Computed values

We ran rev-vdW-DF2 on SiCl₃ adsorbed on the Si-terminated C54 TiSi₂(111) surface and found that its shortest bond from adsorbate Si to surface Ti is 2.61 Å, its shortest bond from adsorbate Si to surface Si is 2.92 Å and its longest Cl-Si bond length within the adsorbate is 2.13 Å.